Calculated properties

When cubic ZnGa3N4 (P-43m) is calculated with RPA@r2SCAN, the ΔHf is -0.25 eV per atom.
When Ti2PdAg (Fm-3m) is calculated with r2SCAN+rVV10, the ΔHf is -0.16 eV per atom.
We ran HSE on trigonal FrKAg2Te2 (P-3m1) and found that its ΔHf is -0.75 eV per atom.
When monoclinic ordered K0.75Na0.25CN (Pm) is calculated with GGA-PBEsol, the ΔHf is -0.14 eV per atom.
When rhombohedral Ta2PtCu3 (R-3m) is calculated with HSE, the ΔHf is -0.02 eV per atom.
We ran vdW-DF-cx on tetragonal Ni2CuSn (I4/mmm) (remark: doubtful: it includes the strain energy of another functional's geometry) and found that its ΔHf is -0.10 eV per atom.
When monoclinic Na2CdSiSeTe3 (Cm) is calculated with r²SCAN, the ΔHf is -0.66 eV per atom.
When CaY2SnN (P4/mmm) is calculated with GGA-PBEsol, the ΔHf is -1.15 eV per atom.
When trigonal TaWMo2S8 (P3m1) is calculated with rVV10, the ΔHf is -0.99 eV per atom.
When MgYLa2O (P4/mmm) is calculated with r²SCAN, the ΔHf is -1.31 eV per atom.
When Fe3Cu3Sb2As (P-6) is calculated with HSE (remark: not the ground state), the ΔHf is 0.06 eV per atom.
We ran HSE06+D3(BJ) on monoclinic ordered BiPTe2I0.5Br1.5 (Cm) and found that its ΔHf is -0.32 eV per atom.
As measured, In2Te5 (phase not stated) has a formation enthalpy of -175.3 kJ/mol (298.15 K). When monoclinic In2Te5 (C2/m) is calculated with HSE06+D3(BJ), the ΔHf is -0.26 eV per atom.
We ran r²SCAN on LaZrBi (P4/nmm) and found that its ΔHf is -0.73 eV per atom.
We ran mBEEF on hexagonal SrPt3Al2 (P6/mmm) and found that its ΔHf is -1.18 eV per atom.
When rhombohedral InB4NAs4 (R3m) is calculated with LAK (remark: doubtful: it includes the strain energy of another functional's geometry), the ΔHf is -0.12 eV per atom.
When hexagonal KRbS (P6_3/mmc) is calculated with MACE-MPA-0 (machine-learned potential), the ΔHf is -0.92 eV per atom.
We ran GGA-PBEsol on Ti3Ir2AuGa2Al (Amm2) and found that its ΔHf is -0.71 eV per atom.
We ran SevenNet-0 (machine-learned potential) on orthorhombic ordered In0.25Ga0.75Sb0.25As0.75 (Amm2) and found that its ΔHf is -0.26 eV per atom.
When monoclinic ordered In0.8Al0.2As0.4Sb0.6 (Cm) is calculated with GAM, the ΔHf is 0.02 eV per atom.
When Cd2Zn2SeTe3 (R3m) is calculated with SCAN (remark: doubtful: it includes the strain energy of another functional's geometry), the ΔHf is -0.49 eV per atom.
When tetragonal VAg3Cu2 (P4/mmm) is calculated with PET-MAD-S 1.6 (machine-learned potential) (remark: not the ground state), the ΔHf is 0.23 eV per atom.
We ran r²SCAN on trigonal CaHg2ZnS4 (P3m1) and found that its ΔHf is -0.84 eV per atom.
We ran HSE06+D3(BJ) on HfSn3S6Te2 (P3m1) and found that its ΔHf is -0.73 eV per atom.